Computed values

At the r2SCAN+rVV10 level, ZnInGaTeSe3 in P1 shows a C24 of -4.4 GPa, a C25 of -0.2 GPa, a C26 of 1.9 GPa, a C34 of -3.6 GPa, a C35 of -3.6 GPa and a C36 of -0.6 GPa.